Calculated properties

crystal; space group; theory; slowest magnon speed [km/s]
AgCuFeO4; C2/m, no. 12; r²SCAN; 9.9
CrFr2S2; Ibam, no. 72; r²SCAN; 4.1